{"compound": "Ti2SiGe", "space_group": "Pmn21", "system": "(100) surface, 7.3 Å film", "method": "PBEsol", "density of states within about 0.2 eV of the Fermi level [states/eV per atom]": 0.722}
{"compound": "Hf2TaC3", "space_group": "P-3m1", "system": "(10-10) surface, 11.1 Å film", "method": "r²SCAN", "density of states within about 0.2 eV of the Fermi level [states/eV per atom]": 0.277}
{"compound": "orthorhombic ZnTi₂Si", "space_group": "Pmmm", "method": "PBE", "density of states within about 0.2 eV of the Fermi level [states/eV per atom]": 0.770}
{"compound": "monoclinic ordered Zr₀.₄Ti₀.₆N(0 0 1) surface", "space_group": "C2/m", "system": "19.5-Å-thick slab", "method": "PBEsol", "density of states within about 0.2 eV of the Fermi level [states/eV per atom]": 0.453}
{"compound": "FeB-type TiSi(1 0 0) surface", "space_group": "Pnma", "system": "6.5-Å-thick slab", "method": "PBE", "remark": "doubtful", "density of states within about 0.2 eV of the Fermi level [states/eV per atom]": 0.587}
{"compound": "VC", "system": "(001)-oriented slab, film thickness ~8 Å", "method": "PBEsol", "density of states within about 0.2 eV of the Fermi level [states/eV per atom]": 0.596}
{"compound": "B2 AuMg", "space_group": "Pm-3m", "system": "(110) surface, 4.6 Å film", "method": "PBEsol", "density of states within about 0.2 eV of the Fermi level [states/eV per atom]": 0.539}
{"compound": "trigonal NiMnSeTe(112̄0) surface", "space_group": "P3m1", "system": "5.8-Å-thick slab", "method": "r²SCAN", "remark": "doubtful", "density of states within about 0.2 eV of the Fermi level [states/eV per atom]": 0.560, "spin polarisation near the Fermi level [%]": 16.07, "largest spin moment on one atom [μB]": 3.881}
{"compound": "Al₃Ru₂", "system": "(001)-oriented slab, approximately 7 Å thick, with Cu on the outermost Al sites", "method": "PBEsol", "density of states within about 0.2 eV of the Fermi level [states/eV per atom]": 1.082}
{"compound": "hexagonal InPd₂La(101̄0) surface", "space_group": "P6₃/mmc", "system": "8.0-Å-thick slab", "method": "PBEsol", "density of states within about 0.2 eV of the Fermi level [states/eV per atom]": 0.654}
{"compound": "rhombohedral BiPbAg₂Li₄(112̄0) surface", "space_group": "R3m", "system": "4.7-Å-thick slab", "method": "r2SCAN+SOC", "density of states within about 0.2 eV of the Fermi level [states/eV per atom]": 0.242}
{"compound": "hexagonal NbC(101̄0) surface", "space_group": "P6₃/mmc", "system": "6.4-Å-thick slab", "method": "PBE", "density of states within about 0.2 eV of the Fermi level [states/eV per atom]": 0.605}
{"compound": "orthorhombic AlSb(1 0 0) surface", "space_group": "Cmcm", "system": "5.5-Å-thick slab", "method": "PBEsol", "remark": "doubtful", "density of states within about 0.2 eV of the Fermi level [states/eV per atom]": 0.448}
{"compound": "Ru", "system": "(0001)-oriented slab, approximately 13 Å thick, with Fe on the outermost Ru sites", "method": "LDA (VWN)", "density of states within about 0.2 eV of the Fermi level [states/eV per atom]": 1.360, "spin polarisation near the Fermi level [%]": -30.65, "largest spin moment on one atom [μB]": 2.409}
{"compound": "monoclinic Ti₂HfN₃(0 1 0) surface", "space_group": "C2/c", "system": "4.6-Å-thick slab", "method": "PBE", "density of states within about 0.2 eV of the Fermi level [states/eV per atom]": 0.611}
{"compound": "NiSi₂P₃", "system": "(010)-oriented slab, with a thickness of about 11 Å, orientation given in the ordered crystal's own axes", "method": "r²SCAN", "density of states within about 0.2 eV of the Fermi level [states/eV per atom]": 0.398}
{"compound": "monoclinic Ni₅Pd", "space_group": "C2/m", "method": "PBE", "density of states within about 0.2 eV of the Fermi level [states/eV per atom]": 1.624, "spin polarisation near the Fermi level [%]": -80.26, "largest spin moment on one atom [μB]": 0.684}
{"compound": "hcp Ag", "method": "WC+SOC", "density of states within about 0.2 eV of the Fermi level [states/eV per atom]": 0.292, "mean Fermi velocity [10⁵ m/s]": 13.03}
{"compound": "CoCuSi2", "space_group": "Pmc21", "system": "(010) surface, 16.9 Å film", "method": "AM05", "density of states within about 0.2 eV of the Fermi level [states/eV per atom]": 0.428}
{"compound": "PdTaNbS6", "space_group": "Cm", "system": "sheet, 2 layers", "method": "LDA", "density of states within about 0.2 eV of the Fermi level [states/eV per atom]": 0.157}
{"compound": "Pt2GeSi", "system": "(100) film, about 8 Å thick ({110} on the underlying tetragonal axes)", "method": "PW91", "density of states within about 0.2 eV of the Fermi level [states/eV per atom]": 0.288}
{"compound": "Al2MnCu", "space_group": "P4/mmm", "system": "(110) surface, 5.9 Å film", "method": "r²SCAN", "density of states within about 0.2 eV of the Fermi level [states/eV per atom]": 0.471, "spin polarisation near the Fermi level [%]": -51.74, "largest spin moment on one atom [μB]": 3.414}
{"compound": "TiSi₂", "system": "(001)-oriented slab, approximately 11 Å thick, with Hf on the outermost Ti sites", "method": "LDA", "density of states within about 0.2 eV of the Fermi level [states/eV per atom]": 0.466}
{"compound": "orthorhombic CuAl", "space_group": "Pmmn", "method": "PBE+D3(BJ)", "density of states within about 0.2 eV of the Fermi level [states/eV per atom]": 0.256, "mean Fermi velocity [10⁵ m/s]": 8.456}
{"compound": "SnMg₃", "system": "(0001)-oriented slab, film thickness ~10 Å", "method": "r²SCAN", "density of states within about 0.2 eV of the Fermi level [states/eV per atom]": 0.366}
{"compound": "MgZn2-type Ni₃W₂Si(101̄0) surface", "system": "12.3-Å-thick slab", "method": "r²SCAN", "density of states within about 0.2 eV of the Fermi level [states/eV per atom]": 1.055}
{"compound": "monoclinic AlCo(0 1 0) surface", "space_group": "C2/m", "system": "3.9-Å-thick slab", "method": "PBE", "density of states within about 0.2 eV of the Fermi level [states/eV per atom]": 0.978, "spin polarisation near the Fermi level [%]": -36.74, "largest spin moment on one atom [μB]": 1.289}
{"compound": "monoclinic Ni₄MoV(1 1 0) surface", "space_group": "C2/m", "system": "7.4-Å-thick slab", "method": "PBE", "density of states within about 0.2 eV of the Fermi level [states/eV per atom]": 1.087}
{"compound": "ZrC", "system": "(110)-oriented slab, approximately 8 Å thick, with Ti on the outermost Zr sites", "method": "PBE", "density of states within about 0.2 eV of the Fermi level [states/eV per atom]": 0.577}
{"compound": "monoclinic Zr₅HfN₆(0 1 0) surface", "space_group": "C2/m", "system": "4.8-Å-thick slab", "method": "PBE", "density of states within about 0.2 eV of the Fermi level [states/eV per atom]": 0.651}
{"compound": "MnP-type WP", "space_group": "Pnma", "method": "vdW-DF-C09", "density of states within about 0.2 eV of the Fermi level [states/eV per atom]": 0.387}
{"compound": "Pt2Sn3", "space_group": "P63/mmc", "system": "(0001) surface, 13.0 Å film", "method": "LDA", "density of states within about 0.2 eV of the Fermi level [states/eV per atom]": 0.436}